formula & symmetry & functional & result \\
\hline
tetragonal Nb2Ti3 & I4/mmm & r²SCAN & NN Ti–Nb separation 2.81 Å \\
triclinic Mn3O5F & P-1 & r²SCAN+U & NN Mn–O separation 1.84 Å; NN Mn–F separation 2.00 Å \\